First-principles data

According to rev-vdW-DF2, I adsorbed on the Si-terminated (112) surface of tetragonal WSi2 with 14.5 preadsorbed O atoms per nm² (supercell area of 1.24 nm²) (remark: the surface itself rearranges; the layer rearranges into a lower form than its reference; may include a further rebuilding of the surface) has a nearest surface Si distance from adsorbate I of 2.49 Å.